r2SCAN meta-GGA predicts that a neutral Au interstitial (Au_i) in CaAuAl [Pnma, no. 62] (24-atom supercell, referenced to the pure elements) has an energy of formation of 1.21 eV. PET-OMat-S (machine-learned potential) predicts that a neutral In monovacancy (V_In) (site 4 of 4) in In4GaAs3Sb2 [Cm, no. 8] (30-atom supercell, referenced to the pure elements) has an energy of formation of 2.64 eV. HSE06 hybrid DFT gives the neutral O interstitial (O_i) in Ti10CuSb5 [C2, no. 5] (32-atom supercell, referenced to the pure elements) (remark: doubtful: it includes the strain energy of another functional's geometry) an energy of formation of -4.06 eV. HSE06 hybrid DFT predicts that a neutral Ti monovacancy (v_Ti) in Ti2VO6 [P4_2/mnm, no. 136] (36-atom supercell, referenced to the pure elements) (remark: doubtful: it includes the strain energy of another functional's geometry) has an energy of formation of 9.89 eV. DFT-LDA gives a neutral Sn-on-Si antisite (site 4 of 5) in SnSi4 [Cm] (30-atom cell, Sn-rich) (remark: doubtful: it includes the strain energy of another functional's geometry) an energy of formation of 0.26 eV. optB88-vdW predicts that a neutral La vacancy in LaPt3Al2 [Cmcm] (24-atom cell, from the pure elements) (remark: doubtful: it includes the strain energy of another functional's geometry) has an energy of formation of 4.84 eV. PET-OMAD-S (machine-learned potential) gives a neutral Mg monovacancy (V_Mg) in MgPtAs [F-43m, no. 216] (48-atom supercell, referenced to the pure elements) an energy of formation of 0.95 eV. PET-OMat-S (machine-learned potential) gives a neutral Ti vacancy in TiCo7 [Fm-3m] (32-atom cell, Ti-rich) an energy of formation of 2.44 eV. HSE06 hybrid DFT gives a neutral Zr monovacancy (V_Zr) in Zr3Ti3GeSi2 [P31m, no. 157] (27-atom supercell, referenced to the pure elements) (remark: doubtful: it includes the strain energy of another functional's geometry) an energy of formation of 4.98 eV. vdW-DF-cx gives a neutral Zn-on-Cd antisite (site 2 of 4) in Cd4ZnSTe4 [Cm] (30-atom cell, from the pure elements) (remark: doubtful: it includes the strain energy of another functional's geometry) an energy of formation of 0.00 eV. SevenNet-0 (machine-learned potential) predicts that a neutral Zr monovacancy (V_Zr) (site 2 of 2) in ScZr3Pd12 [P4/mmm, no. 123] (32-atom supercell, referenced to the pure elements) has an energy of formation of 3.54 eV. DFT (PBEsol) predicts that the neutral H interstitial (H_i) in Ni6AuCu2Sn3 [I4/mmm, no. 139] (24-atom supercell, referenced to the pure elements) has an energy of formation of 0.33 eV.